Simulation summary

| Compound | Symmetry | Theory | Lowest Γ-point phonon frequency excluding acoustic modes (imaginary reported as negative) [cm-1] |
|---|---|---|---|
| YSc$_2$B$_3$N$_6$ | C2 | PET-OMat-S (machine-learned potential) | -85.93 |